DFT results

WC predicts that tetragonal ordered Cs0.5K0.5InPb [P4mm, No. 99] (remark: doubtful) has an electronic DOS in a window of about ±0.2 eV centered on the Fermi energy of 0.169 states/eV per atom.
DFT-HSE06 predicts that W2CrFe [Fm-3m] has an electronic DOS in a window of about ±0.2 eV centered on the Fermi energy of 0.386 states/eV per atom, a spin polarization P close to the Fermi level of 10.58 %, a Voigt–Reuss–Hill shear modulus of 115.8 GPa, a polycrystalline Young's modulus (Hill) of 297.9 GPa, an elastic modulus C11 of 361.3 GPa and an elastic modulus C12 of 167.3 GPa.
DFT-HSE06 gives ScCu4Cd [F-43m] (+1.2% biaxial strain in the (110) plane) an electronic DOS in a window of about ±0.2 eV centered on the Fermi energy of 0.381 states/eV per atom, a strain energy of 2.589 meV atom⁻¹ and an average in-plane stress (tensile positive) of 2.341 GPa.
DFT (LDA) predicts that hexagonal Bi1 P1 Sc2 [P6_3/mmc, No. 194] (under 0.5 GPa pressure) has an electronic DOS in a window of about ±0.2 eV centered on the Fermi energy of 0.534 states/eV per atom.
WC predicts that cubic Fe7 Mn1 [Im-3m, No. 229] has an electronic DOS in a window of about ±0.2 eV centered on the Fermi energy of 1.193 states/eV per atom, a spin polarization P close to the Fermi level of 51.18 % and a largest on-site spin moment of 2.275 Bohr magnetons.
r2SCAN+SOC predicts that HgZnSi2Bi4 [I-4] has an electronic DOS in a window of about ±0.2 eV centered on the Fermi energy of 0.092 states/eV per atom.
r2SCAN+rVV10 predicts that L12 ZnPt3 [Pm-3m, No. 221] (same cell size and shape as CoPt3) (remark: doubtful) has an electronic DOS in a window of about ±0.2 eV centered on the Fermi energy of 0.854 states/eV per atom and a ⟨v_F⟩ of 4.317 10⁵ m/s.
WC predicts that tetragonal Ba1 Ga1 Pd1 Si2 [I4mm, No. 107] has an electronic DOS in a window of about ±0.2 eV centered on the Fermi energy of 0.320 states/eV per atom.
GFN1-xTB (tight binding) predicts that hexagonal titanium(II) sulfide [P-6m2, No. 187] (strained +1.5% in shear between [1-100] and [0001]) has an electronic DOS in a window of about ±0.2 eV centered on the Fermi energy of 2.173 states/eV per atom, a ⟨v_F⟩ of 0.590 10⁵ m/s, a strain energy of 0.579 meV atom⁻¹ and a shear stress of 0.705 GPa.
vdW-DF-cx predicts that trigonal Hg2 Rh3 Sb1 [P-3m1, No. 164] has an electronic DOS in a window of about ±0.2 eV centered on the Fermi energy of 0.730 states/eV per atom.
DFT-HSE06 gives monoclinic Cl5 Cs2 F1 K1 Pd1 [Cm, No. 8] (same cell size and shape as Rb2KPdCl5F) (remark: doubtful: the average over energy may be far from the value at the Fermi level itself, and can even change the other way) an electronic DOS in a window of about ±0.2 eV centered on the Fermi energy of 0.504 states/eV per atom.
OFR2 gives cubic As1 Ni1 Zn1 [F-43m, No. 216] an electronic DOS in a window of about ±0.2 eV centered on the Fermi energy of 0.427 states/eV per atom and a ⟨v_F⟩ of 6.772 10⁵ m/s.
DFT-PBEsol predicts that rhombohedral C2 V1 W1 [R-3m, No. 166] has an electronic DOS in a window of about ±0.2 eV centered on the Fermi energy of 0.517 states/eV per atom, a ⟨v_F⟩ of 5.751 10⁵ m/s, a direction-averaged Drude plasma frequency of 7.340 eV, an ab-plane unscreened plasma frequency of 7.393 eV, a Drude ħω_p (c-axis component) of 7.234 eV and a mean ρ_0 × λ over crystal directions of 5.778 10⁻¹⁶ Ω m².
DFT-HSE06 gives orthorhombic chromium tetraboride [Immm, No. 71] (+1.6% strain along [100], no Poisson relaxation) an electronic DOS in a window of about ±0.2 eV centered on the Fermi energy of 0.079 states/eV per atom, a strain energy of 3.014 meV atom⁻¹ and an applied uniaxial stress (σ > 0 for tension) of 8.128 GPa.
HISS gives orthorhombic Al1 Mo5 [Cmmm, No. 65] an electronic DOS in a window of about ±0.2 eV centered on the Fermi energy of 0.729 states/eV per atom.
DFT-r2SCAN predicts that Au5Pd [P4/mmm] has an electronic DOS in a window of about ±0.2 eV centered on the Fermi energy of 0.304 states/eV per atom.
DFT-HSE06 gives tetragonal vanadium diantimonide [I4/mcm, No. 140] ((110)-plane biaxial strain: -1%) an electronic DOS in a window of about ±0.2 eV centered on the Fermi energy of 0.439 states/eV per atom, a strain energy of 3.259 meV atom⁻¹ and an average in-plane stress (tensile positive) of -2.800 GPa.
r2SCAN+SOC predicts that tetragonal Sb1 Ta1 Ti1 [I4/mmm, No. 139] has an electronic DOS in a window of about ±0.2 eV centered on the Fermi energy of 0.554 states/eV per atom.
DFT (LDA) predicts that monoclinic Ag2 Cu1 S1 Se3 Si1 [Cm, No. 8] (same cell size and shape as Ag2CdSiSSe3) has an electronic DOS in a window of about ±0.2 eV centered on the Fermi energy of 0.741 states/eV per atom.
DFT (LDA) predicts that orthorhombic B3 In2 P2 Sb3 [Imm2, No. 44] (remark: doubtful) has an electronic DOS in a window of about ±0.2 eV centered on the Fermi energy of 0.203 states/eV per atom.
DFT (LDA) predicts that monoclinic Ni1 Si1 V1 [C2/m, No. 12] (same cell size and shape as TaNiSi) has an electronic DOS in a window of about ±0.2 eV centered on the Fermi energy of 0.844 states/eV per atom.
DFT-r2SCAN predicts that tetragonal Al1 Pd2 Y1 [P4/mmm, No. 123] (same cell size and shape as MgYPd2) has an electronic DOS in a window of about ±0.2 eV centered on the Fermi energy of 0.455 states/eV per atom, a ⟨v_F⟩ of 6.802 10⁵ m/s, a direction-averaged Drude plasma frequency of 5.933 eV, an ab-plane unscreened plasma frequency of 6.053 eV, a Drude ħω_p (c-axis component) of 5.684 eV and a mean ρ_0 × λ over crystal directions of 10.35 10⁻¹⁶ Ω m².
r2SCAN+rVV10 gives Mg2AuIn [Cmmm] an electronic DOS in a window of about ±0.2 eV centered on the Fermi energy of 0.266 states/eV per atom and a ⟨v_F⟩ of 11.19 10⁵ m/s.
mBEEF gives tetragonal ordered Hf0.75Ti0.25N [P4/mmm, No. 123] an electronic DOS in a window of about ±0.2 eV centered on the Fermi energy of 0.344 states/eV per atom.